Simulation summary

Crystal  Symmetry  Functional  Result
ScZr2Ni  Cmcm  DFT-r2SCAN  volume 19.9 Å³/atom
ThSbN  No. 12  r2SCAN+rVV10  volume 23.0 Å³/atom
BiBO3  P21/c  a fit to the RPA's screening (on r2SCAN's bands)  inverse range of the screening 1.33 Å⁻¹
double perovskite Ba2ZnMoO6  -  r2SCAN+rVV10  formation energy -2.67 eV/atom